Simulation summary

HfTaNb₂N₄ (#25), Nb_Hf (q = 0) defect, periodic cell with 32 atoms
functional: vdW-DF-C09
electronic density of states near the Fermi level (within about 0.4 eV): 0.268 states/eV per atom